[DFT (r2SCAN)] V_Si near the interface of SiO₂ on the 4H polytype of SiC, (112̄0) face, depth 0.7 Å on the 4H-SiC side of interface 2, 3C+1O coordination (remark: one site in one model; the defect moves or rebonds away from this site; includes a wider rearrangement of the stack; its rebonding leaves an atom further out short of a bond; a broken-symmetry spin state; the same calculation in HSE06 missed its lab check): U_eff (q = 0) = -0.93 eV, U_eff (q = -1) = 1.00 eV